Calculated properties

crystal & space group & functional & MLIP-predicted bulk modulus (Reuss average) at 300 K [GPa] \\
\hline
In1 Mo3 Te3 & P6$_3$/m, no. 176 & a learned potential, Reuss's bound at 300 K, on a structure that the potential relaxed and DFT didn't & 33.5 \\
B1 N2 Sm1 & R$\bar{3}$m, no. 166 & PET-OMat, Reuss's bound at 300 K, on a structure that the potential relaxed and DFT didn't & 106.1 \\